First-principles data

crystal	symmetry	case	functional	remark	result
V-Co compound V3Co13	Amm2	-	GGA-PBEsol	doubtful	a-axis length 6.996 Å; lattice parameter b 6.883 Å; lattice parameter c 7.008 Å
CoNi5	Cmmm	-	r²SCAN	-	density of states within about 0.2 eV of the Fermi energy 1.031 states/eV per atom; degree of spin polarisation around EF -72.56 %; maximum spin magnetic moment on a single atom 1.988 Bohr magnetons
calcium copper aluminum germanide Ca2Cu4AlGe3	P-4m2	neutral aluminum antisite on the copper site (site 3 of 3), supercell size: 30 atoms	HSE	doubtful	density of states within about 0.4 eV of the Fermi energy 0.280 states/eV per atom
silver nickel gallium fluoride AgNi2GaF8	Cmmm	-	r²SCAN	-	a-axis length 6.648 Å; lattice parameter b 6.796 Å; lattice parameter c 6.476 Å
nickel indium tin antimonide Ni6In2SnSb	P-6m2	cobalt-for-nickel substitution (next to 2 In, 6 Ni and 3 Sb), 1/24 substitution	mBEEF	-	density of states within about 0.4 eV of the Fermi energy 0.608 states/eV per atom
Y2Ge3N4O3 (1 0 0) surface	P-421m	film thickness 7.8 Å	r²SCAN	-	calculated band gap Eg 1.1 eV
chromium carbide Cr3C2	Cmcm	iron-for-chromium substitution (site 2 of 2), 1/18 substitution	DFT-LDA	-	density of states within about 0.4 eV of the Fermi energy 0.807 states/eV per atom
PdNiGe	P4/nmm	Mo substituting for Pd, 25% Mo	r²SCAN	-	a-axis length 3.628 Å; lattice parameter c 6.191 Å; average distance from the dopant site to its 13 nearest neighbors 2.838 Å; per-atom volume change ΔV/V0 0.676 %
cadmium zinc sulfide Cd7ZnS8	Amm2	indium-for-cadmium substitution (site 2 of 5), 1/14 substitution	r2SCAN+SOC	-	calculated largest gap near EF 1.435 eV; calculated energy of the lowest unoccupied state relative to the highest occupied state 0.000 eV
scandium indium nitride ScIn4N5	-	(100) surface slab, around 7 Å thick, {310} surface in the parent cubic setting, substitutional Al on the outermost In sites	r²SCAN	-	CBM depth below vacuum 4.5 eV
CrB-type ScSi	-	tungsten-for-scandium substitution, 1/14 substitution	MS-PBEl	-	density of states within about 0.4 eV of the Fermi energy 0.487 states/eV per atom
zirconium tantalum nickel silicide ZrTaNi4Si4	Cmmm	-	HSE	-	atomic volume 13 Å³ per atom